First-principles data

With HSE06 hybrid DFT, we obtain for HfAg5 (P4/mmm, #123) ((001) in-plane biaxial strain of -1%) (remark: without LO-TO splitting) a highest Γ-point phonon frequency of 156 cm^-1.

With HSE03, we obtain for ordered Si0.5Ge0.5 (R-3m, #166) a calculated energy band gap of 0.70 eV. In experiments on Si0.5Ge0.5 (alloy, amorphous), the optical gap is 1.45 eV (film, hydrogenated a-Si,Ge:H, about 50 at.% Ge, glow discharge, Tauc plot).

Calculations on SnGeSi (P-3m1, #164) with AM05 yield an enthalpy of formation of 0.10 eV per atom.

Calculations on GeSi3 (P-6m2) (-2% biaxial strain in the (0001) plane) with r2SCAN meta-GGA yield an elastic strain energy of 12.58 meV/atom and a ⟨σ∥⟩ (tension positive) of -4.975 GPa.